DFT results

compound & space group & case & theory & remark & result \\
\hline
LaAlO3 & I4/mcm & (100) surface, 10.8 Å film & DFT (LDA) & - & surface energy 1.69 J m⁻² \\
Sn2S3Te & P3m1 & neutral S vacancy (site 3 of 3), 24-atom cell, from the pure elements & PBE+D3(BJ) & - & E$_f$ 0.88 eV \\
MoSTe$_3$W & - & atomically thin sheet & DFT-PBEsol & doubtful & vacuum work function 4.24 eV \\
RhPd & - & (110) film, about 8 Å thick ({100} on the underlying cubic axes), with Fe for the outermost Pd & DFT-PBE & - & N(E) within ~0.2 eV of E$_F$ 1.349 states/eV per atom; degree of spin polarisation around E$_F$ 14.02 %; maximum site-projected spin moment 3.181 Bohr magnetons \\
CGeNbSi (11$\bar{2}$0) & P3m1 & thickness t = 5.5 Å & DFT-PBE & - & surface energy 1.16 J m⁻² \\
RhRu (11$\bar{2}$0) & P$\bar{6}$m2 & thickness t = 4.0 Å & RPBE & doubtful: it includes the strain energy of another functional's geometry & surface energy 2.58 J m⁻² \\
AlB2-type B$_2$Ti & - & Sc replacing Ti, 1-in-8 replacement & optB86b-vdW & - & substitution energy 0.60 eV \\
S$_2$ScTl (11$\bar{2}$0) & P6$_3$/mmc & thickness t = 3.7 Å & DFT-PBEsol & - & electron affinity χ 3.34 eV \\
ordered Sn$_{0.25}$Si$_{0.75}$ (11$\bar{2}$0) & R3m & 8.1 Å thick hydrogen-passivated film & DFT-PBE & - & electron affinity χ 3.50 eV \\
AsGaInN (11$\bar{2}$0) & P3m1 & thickness t = 3.7 Å & PET-OMat-S (machine-learned potential) & - & surface energy 0.37 J m⁻² \\
Ge$_2$Si$_4$VW$_2$ (010) & Fmmm & thickness t = 15.9 Å & DFT-PBE & - & nearest-neighbor distance averaged over all atoms 2.584 Å; separation of the film's two opposite outermost atomic planes 15.08 Å; shortest interatomic contact 2.473 Å \\
ordered Cd$_{0.5}$Hg$_{0.5}$S (110) & Pmn2$_1$ & thickness t = 14.6 Å & DFT-r2SCAN & - & electron affinity χ 4.73 eV \\
ordered Ga$_{0.4}$In$_{0.6}$As & R3m & - & r2SCAN+rVV10 & doubtful: it includes the strain energy of another functional's geometry & formation energy from the elements -0.36 eV atom⁻¹ \\
IrO$_4$Pt (100) & P$\bar{4}$2$_1$m & thickness t = 6.9 Å & DFT-PBEsol & - & calculated band-gap energy 0.00 eV \\
vacancy-ordered double perovskite Rb2TiCl6 & Fm-3m & W substituting for Ti, 1 in 4 & DFT-r2SCAN & doubtful: it includes the strain energy of another functional's geometry & substitution energy 4.28 eV \\
BaPt$_2$Sb$_6$Sr & C2 & neutral Pt-site vacancy (site 2 of 2), 30 atoms per supercell, pure elements as reference & DFT-PBE & - & E$_f$ 0.88 eV \\
Al$_3$Cu$_2$ & - & (010)-oriented film, slab thickness ca. 9 Å, Miller indices {331} referred to the underlying cubic lattice & DFT-PBEsol & - & lattice constant a 2.801 Å; lattice constant b 11.29 Å; nearest-neighbor distance averaged over all atoms 2.508 Å; thickness t measured between outermost atomic centres 7.883 Å \\
Sr2AlTaO6 & C2/m & - & DFT-PBEsol & - & lattice constant a 9.526 Å; lattice constant b 5.500 Å; lattice parameter c 5.500 Å \\
BiSeTeTl (11$\bar{2}$0) & R3m & thickness t = 8.7 Å & DFT-PBEsol & - & calculated min. direct gap 1.078 eV \\
B$_2$NP & P3m1 & neutral P-on-N antisite, 36 atoms per supercell, pure elements as reference & DFT-PBE & - & E$_f$ 0.06 eV \\
Rh (111) & - & thickness t = 15.3 Å & revPBE & doubtful: it includes the strain energy of another functional's geometry & surface energy 1.82 J m⁻² \\
V2O5 & - & (010) film, about 12 Å thick, with Se for the outermost O & DFT-HSE06 & - & calculated band-gap energy 1.57 eV \\
InAl2P2As & P3m1 & Te substituting for As, 1 in 9 & r2SCAN+D3(BJ)-ATM & doubtful & substitution energy 1.26 eV \\
Ga5Sb3PAs & P1 & - & PET-OMat-S+D3(BJ) (machine-learned potential) & - & Hill shear modulus 34.75 GPa; Young's modulus (Voigt–Reuss–Hill average) 86.94 GPa; maximum zone-centre vibrational frequency of the computational cell 338.8 cm-1; Ga$_5$P$_4$As–Ga$_5$Sb$_4$As mixing energy (I$\bar{4}$ endmembers as reference) 15.27 meV/atom; Poisson's ratio (Hill) 0.251; empirically estimated Vickers hardness 5.247 GPa \\